According to r²SCAN, hexagonal BaAu5 (10-10) (space group P6/mmm, #191) (16.0-Å-thick slab) has an average distance from each atom to its closest neighbor of 2.858 Å, a slab thickness d between the centres of the outermost atoms of 14.73 Å and a smallest interatomic separation of 2.662 Å. At the GGA-PBEsol level, rhombohedral Co4ZnGa3 (10-10) (space group R-3m, #166) (4.6-Å-thick slab) shows an average distance from each atom to its closest neighbor of 2.341 Å, a slab thickness d between the centres of the outermost atoms of 4.955 Å and a smallest interatomic separation of 2.273 Å. According to r²SCAN+D3(BJ), an atomically thin sheet of monoclinic ZrMoSe4 (space group Cm, #8) (thickness of 2 layers) has an average distance from each atom to its closest neighbor of 2.586 Å, an out-of-plane distance between the outermost atoms of 9.882 Å and an average spacing between adjacent layers of 6.440 Å. At the GGA-PBEsol level, monoclinic In6Ga2Bi (100) (space group C2/m, #12) (9.6-Å-thick slab) shows an average distance from each atom to its closest neighbor of 3.046 Å, a slab thickness d between the centres of the outermost atoms of 8.309 Å and a smallest interatomic separation of 2.972 Å. According to r²SCAN, tetragonal Mg3Y2 (110) (space group P4/mmm, #123) (7.9-Å-thick slab) has an average distance from each atom to its closest neighbor of 3.205 Å, a slab thickness d between the centres of the outermost atoms of 5.379 Å and a smallest interatomic separation of 3.110 Å. According to HSE, the (10-11) surface of SrMg2P2O8 (space group P-3) (3.9 Å film) has an average distance from each atom to its closest neighbor of 1.686 Å, a slab thickness d between the centres of the outermost atoms of 2.171 Å and a smallest interatomic separation of 1.502 Å. According to HSE06+D3, an atomically thin sheet of monoclinic ordered MoS0.5Se0.5Te (space group Cm, #8) (1L) has an average distance from each atom to its closest neighbor of 2.508 Å, an out-of-plane distance between the outermost atoms of 3.789 Å, a unit cell dimension a of 3.339 Å and a unit cell dimension b of 5.745 Å. At the GGA-PBEsol level, the (100) surface of CrMnAl (space group I4mm) (7.1 Å film) (remark: doubtful) shows an average distance from each atom to its closest neighbor of 2.414 Å, a slab thickness d between the centres of the outermost atoms of 5.803 Å and a smallest interatomic separation of 2.350 Å. According to r²SCAN, monoclinic CoPdNi3 (010) (space group Cm, #8) (6.4-Å-thick slab) has an average distance from each atom to its closest neighbor of 2.390 Å, a slab thickness d between the centres of the outermost atoms of 5.310 Å and a smallest interatomic separation of 2.344 Å. At the GGA-PBEsol level, monoclinic CoNi4 (100) (space group C2/m, #12) (7.1-Å-thick slab) shows an average distance from each atom to its closest neighbor of 2.390 Å, a slab thickness d between the centres of the outermost atoms of 6.159 Å and a smallest interatomic separation of 2.369 Å. According to GGA-PBEsol, a (11-20) slab of PtNiO2 (film thickness ~7 Å, plane indexed on the ordered lattice, Hg replacing the outermost Ni atoms) has an average distance from each atom to its closest neighbor of 1.941 Å, an out-of-plane distance between the outermost atoms of 6.760 Å and a nearest-neighbor distance between a substituted site and the rest of the film of 2.143 Å. At the HSE level, trigonal Pb6STe5 (10-10) (space group P-3m1, #164) (11.7-Å-thick slab) shows an average distance from each atom to its closest neighbor of 3.023 Å, a slab thickness d between the centres of the outermost atoms of 10.74 Å and a smallest interatomic separation of 2.785 Å.